Computed values

| Compound | Space group | Functional | Formation energy [eV per atom] |
|---|---|---|---|
| La2TiN2Se2 | I4/mmm | PET-OMAD-S (machine-learned potential) | -1.7 |